Simulation summary

Task: estimate the r2SCAN meta-GGA result for RuPd (P4/mmm).
Answer: density of electronic states g(E) within roughly 0.2 eV on either side of the Fermi level 1.429 states/eV per atom and ⟨vF⟩ 4.192 10⁵ m/s

Task: estimate the r2SCAN+D3(BJ) result for W₄Se₇Te (Pm) (under biaxial strain of +0.8% in the (001) plane).
Answer: cell parameter a 5.804 Å, lattice constant b 3.354 Å, cell length c 13.22 Å, density ρ 9.133 g/cm³, average distance from each atom to its closest neighbor 2.551 Å and minimum first-shell distance around Te 2.707 Å

Q: What does PET-OMat-S (machine-learned potential) give for MgZnO₂ (P3m1) (under biaxial strain of -2% in the (0001) plane)?
A: The ΔE vs. the undeformed cell is 6.321 meV/atom and the mean biaxial stress (tension positive) is -4.201 GPa.

Q: What does DFT (PBE) give for Ca2ZrTiO4S2 (I4mm) (remark: doubtful: it includes the strain energy of another functional's geometry)?
A: The formation energy per atom is -2.72 eV/atom.